Calculated properties

In2MnHf2S6 in C2/m was studied in PBEsol, where its energy of formation equals -1.03 eV per atom. Cu2CdSiS3Se in Cm was studied in PET-OMat-S (machine-learned potential), where its energy of formation equals -0.48 eV per atom. Pt7Ni4 in P-1 was studied in PBEsol, where its energy of formation equals -0.04 eV per atom. tetragonal Pt₂TiScCa in #119 was studied in r²SCAN-L (remark: doubtful: it includes the strain energy of another functional's geometry), where its energy of formation equals -0.90 eV per atom.